Calculated properties

Q: What does HSE06 give for K3Ir2O6 (space group R-3)?
A: The calculated E_gap is 1.02 eV.

Q: What does r2SCAN give for Y2Pt4Zn3Ga (space group P-4m2, tetragonal)?
A: The ΔH_f is -0.89 eV/atom.

Q: What does r2SCAN give for Zr2TaAl (space group P4/mmm, tetragonal)?
A: The ΔH_f is -0.18 eV/atom.

Q: What does r2SCAN give for Ho(CH3ON)2(HCO2)3 (space group C2, monoclinic)?
A: The bulk elastic modulus is 40 GPa.

Q: What does r2SCAN give for Cr5CoRh6 (space group Immm, orthorhombic)?
A: The resistivity × MFP, worst axis is 14.4 ×10⁻¹⁶ Ω m².

Q: What does r2SCAN give for strontium orthoplumbate (Sr2PbO4) (space group Pbam, orthorhombic)?
A: The ⟨V_Bader⟩(Sr) is 16.7 Å3, the ⟨V_Bader⟩(Pb) is 14.8 Å3 and the ⟨V_Bader⟩(O) is 15.4 Å3.

Q: What does HSE06 give for Li3Er2YSe6 (space group C2/m, monoclinic) (remark: 4f levels left out)?
A: The calculated E_g^dir is 3.01 eV.

Task: estimate the r2SCAN+rVV10 result for Am2OI3 (space group C2/m).
Answer: DOS at E_F 0.71 per eV per atom